SrLaCuS3 (space group Cmcm); r²SCAN; V$_{zz}$ at the Sr nucleus: -3.53 ×10²¹ V/m²; η$_Q$(Sr): 0.76; magnitude of the Sr quadrupole coupling constant: 26.0 MHz; highest Sr NQR frequency: 4.13 MHz; V$_{zz}$ at the La nucleus: 4.80 ×10²¹ V/m²; η$_Q$(La): 0.21
YAu$_4$Al$_8$Si (space group I4/mmm, tetragonal); r²SCAN; yttrium 4d density of states at the Fermi energy per eV per yttrium atom: 0.48; gold 5d density of states at the Fermi energy per eV per gold atom: 0.045; aluminum 3p density of states at the Fermi energy per eV per aluminum atom: 0.24; silicon 3p density of states at the Fermi energy per eV per silicon atom: 0.22
ScHf$_2$Al$_2$ (space group P4/mbm, tetragonal); r²SCAN; abs. cross section per particle volume (small sphere in water, 400–700 nm): 19 μm²/μm³; abs. cross section per particle volume (small sphere in water, 700–1350 nm): 6.3 μm²/μm³
Ni$_2$Ir (space group C2/m, monoclinic); r²SCAN; occupation n_3d per Ni atom: 8.7; E$_F$-referenced center of mass of the occupied Ni 3d partial DOS: -2.26 eV; occupation n_5d per Ir atom: 8.0; E$_F$-referenced center of mass of the occupied Ir 5d partial DOS: -3.69 eV
Rb$_3$NiH$_5$ (space group P4/mbm, tetragonal); r²SCAN; enthalpy of formation: -0.2 eV per atom
CaFeF4 (space group C2/c); r2SCAN+U; CBM effective mass: 6.40 m₀
C$_8$H$_8$HoNO$_9$ (space group P$\bar{1}$, triclinic); r2SCAN+rVV10 shifted to the HSE06 gap (remark: 4f levels left out); direct absorption edge (α = 1 μm⁻¹): 3.94 eV; calculated absorption onset relative to the band gap: 0.10 eV; direct absorption edge (α = 10 μm⁻¹): 4.01 eV; direct-transition absorption coefficient α(589 nm): 0.00 per μm; ideal PCE at 0.5 μm absorber thickness (direct transitions only): 0.1 %
NiRhF$_4$ (space group P$\bar{1}$, triclinic); r2SCAN+U shifted to the HSE06 gap; long-wavelength limit of the optical refractive index n$_∞$: 1.88; electronic dielectric constant: 3.53; refractive index n (λ = 589 nm): 1.94; long-wavelength birefringence: 0.356; birefringence Δn at 589 nm: 0.445; Abbe number: 17
Ti2V4Fe3C3 (space group C2/c); r²SCAN; ρλ figure of merit along the worst transport axis: 25.8 ×10⁻¹⁶ Ω m²; degree of spin polarization of the current: 13 %
Ni$_3$GeS (space group Pmc2$_1$, orthorhombic); r²SCAN; occupation n_3d per Ni atom: 8.8; E$_F$-referenced center of mass of the occupied Ni 3d partial DOS: -2.35 eV; occupation n_4s per Ge atom: 1.5; E$_F$-referenced center of mass of the occupied Ge 4s partial DOS: -9.72 eV; occupation n_4p per Ge atom: 3.0; E$_F$-referenced center of mass of the occupied Ge 4p partial DOS: -4.28 eV
Ir$_4$Pt (space group Immm, orthorhombic); r²SCAN; enthalpy of formation: 0.0 eV per atom
Sc$_2$Pt$_2$Zn$_3$ (space group C2/m, monoclinic); r²SCAN (remark: metallic, and in good metals electrons carry most of the heat); K/μ: 2.85; longitudinal speed of sound: 4.30 km s⁻¹; transverse acoustic velocity: 2.10 km s⁻¹; Debye sound velocity v$_D$: 2.36 km s⁻¹; Debye temperature (Θ$_D$): 274 K; κ$_L$,min: 0.72 W/mK